DFT-r2SCAN run on PbSn₃Ir (No. 39) finished: optical reflectivity at a wavelength of 589 nm = 61.49 %, index of refraction n for 589 nm light = 3.199, k (589 nm) = 3.949, index of refraction n for 193 nm light = 0.835, k (193 nm) = 2.321
PBEsol+DMFT run on CrMgO₃ (No. 148) finished: long-time d-shell moment in the paramagnet (maximum over sites) = 1.935 Bohr magnetons, max. d-shell μ_inst = 2.313 Bohr magnetons
PET-MAD-S 1.6+D3(BJ) (machine-learned potential) run on Ag₃NaFr₄S₄ (No. 12) finished: average volume per atom = 34.8 Å³ per atom
PET-MAD-S 1.6 (machine-learned potential) run on YLi₃As₂ (No. 164) finished: ΔH_f = -1.16 eV atom⁻¹
DFT-HSE06 run on Sc₄CSe₃ (No. 65) finished: bulk modulus K = 99 GPa
DFT (LDA) run on Al₃InN₂P₂ (No. 156), silicon-on-aluminum substitution (Si_Al) (site 2 of 3), 1 in 12 finished: DOS within ~0.4 eV of E_F = 0.172 states/eV per atom
HSE12s run on NiY₃Te (No. 11) finished: average volume per atom = 26.2 Å³ per atom
r2SCAN+rVV10 run on NiK₃O₂ (No. 136) finished: largest local spin magnetic moment μ_spin = 0.843 Bohr magnetons
DFT-PBEsol run on MnP-type PtGe (Pnma), (110) surface, 6.2 Å film finished: DOS within ~0.2 eV of E_F = 0.386 states/eV per atom
TASK run on YCaPS (No. 160) finished: hole effective mass (harmonic mean over directions) = 0.540 m₀
DFT-r2SCAN run on Ge₁₁Si (No. 1), neutral native germanium interstitial (Geᵢ), 36-atom cell finished: largest host-atom relaxation distance = 0.240 angstrom
DFT-r2SCAN run on AgCsBr₂Cl (No. 139), neutral bromine on the silver site (Br_Ag) (4-fold site), 30-atom cell, from the pure elements finished: formation energy = 1.68 eV
DFT-r2SCAN run on AlB2-type NbB2 (P6/mmm), Ga substituting for Nb, 6.25% Ga finished: DOS within ~0.4 eV of E_F = 0.326 states/eV per atom
r2SCAN+D3(BJ) run on TiMgN₂(10-10) slab (No. 166), 4.3 Å film finished: calculated E_g = 0.00 eV
DFT-PBEsol run on TiB (Cmcm), (100) surface, 8.1 Å film finished: calculated E_g = 0.00 eV [observed: bulk TiB (Pnma): band gap = 0 eV (a metal, no gap)]
MACE-MPA-0 (machine-learned potential) run on Sn₆Au₂Mn (No. 71) (remark: doubtful: it relaxed to a cell whose proportions differ from the given one's by over 8%) finished: Hill shear modulus = 11.69 GPa, Hill Young's modulus E_H = 32.76 GPa, Hill-averaged Poisson ratio = 0.401, longitudinal sound velocity v_l (polycrystalline) = 2.872 km s⁻¹, speed of sound (shear waves, polycrystal) = 1.169 km s⁻¹, Θ_D (elastic) = 134.7 K